Simulation summary

Task: estimate the DFT-PBEsol result for ordered Ga$_{0.5}$Al$_{0.5}$P (P-4m2, tetragonal).
Answer: lowest Γ-point phonon frequency excluding acoustic modes (imaginary reported as negative) 116.9 cm^-1

Q: What does PET-OMat-S (machine-learned potential) give for Mn2Co4SnSb (R-3m)?
A: The lowest Γ-point phonon frequency excluding acoustic modes (imaginary reported as negative) is 105.0 cm^-1.

Q: What does SevenNet-l3i5 (machine-learned potential) give for CoPtGe$_{2}$Si$_{2}$ (R-3m, rhombohedral)?
A: The lowest Γ-point phonon frequency excluding acoustic modes (imaginary reported as negative) is 63.09 cm^-1.

Q: What does PET-MAD-S 1.6 (machine-learned potential) give for CuGaAsBr (I2$_{1}$2$_{1}$2$_{1}$, orthorhombic)?
A: The lowest Γ-point phonon frequency excluding acoustic modes (imaginary reported as negative) is 49.09 cm^-1.

Q: What does DFT-PBEsol give for PdFe$_{2}$ (P-3m1, trigonal)?
A: The lowest Γ-point phonon frequency excluding acoustic modes (imaginary reported as negative) is -82.26 cm^-1.

Q: What does DFT-PBEsol give for alpha-GaN?
A: The lowest Γ-point phonon frequency excluding acoustic modes (imaginary reported as negative) is 133.8 cm^-1.

Q: What does DFT-PBE give for delafossite AgInO$_{2}$?
A: The lowest Γ-point phonon frequency excluding acoustic modes (imaginary reported as negative) is 80.96 cm^-1.

Q: What does DFT (r2SCAN) give for Al2GaInSc8N12 (P-1) (-1.5% biaxial strain parallel to (001))?
A: The lowest Γ-point phonon frequency excluding acoustic modes (imaginary reported as negative) is 135.9 cm^-1.